First-principles data

MnCoPb (space group P6_3/mmc) by PBE => density of states within about 0.2 eV of the Fermi level 0.760 states/eV per atom, spin polarisation near the Fermi level -29.80 %, largest spin moment on one atom 3.561 μB
RuPd2NiGe2(001) surface (space group P-4m2), 6.5 Å film by LDA => density of states within about 0.2 eV of the Fermi level 1.207 states/eV per atom
SnPtS2Se2 (space group C2/m) by optB86b-vdW => density of states within about 0.2 eV of the Fermi level 0.062 states/eV per atom
Ba2LiOsO6 (space group Fm-3m), (110) surface, 5.7 Å film by PBEsol => density of states within about 0.2 eV of the Fermi level 0.548 states/eV per atom
TaWN2(100) surface (space group Imm2), 4.3 Å film by PBEsol => density of states within about 0.2 eV of the Fermi level 0.913 states/eV per atom
half-Heusler MgNiBi(110) surface (space group F-43m), 4.4 Å film by PBE => density of states within about 0.2 eV of the Fermi level 0.802 states/eV per atom
Si2CGe (space group Cm) by PBE => density of states within about 0.2 eV of the Fermi level 0.121 states/eV per atom
orthorhombic CoP(100) surface, 7.5 Å film by PBEsol => density of states within about 0.2 eV of the Fermi level 0.621 states/eV per atom
LaAgAl3 (space group I4mm) by r²SCAN+SOC => density of states within about 0.2 eV of the Fermi level 0.258 states/eV per atom
Li2AuSn(110) surface (space group F-43m), 9.1 Å film by PBE+D3 => density of states within about 0.2 eV of the Fermi level 0.338 states/eV per atom
AuAg (space group R-3m) by PW91 => density of states within about 0.2 eV of the Fermi level 0.279 states/eV per atom, mean Fermi velocity 13.39 10⁵ m/s
γ-TiAl(110) surface (space group P4/mmm), 4.0 Å film by PBEsol => density of states within about 0.2 eV of the Fermi level 2.178 states/eV per atom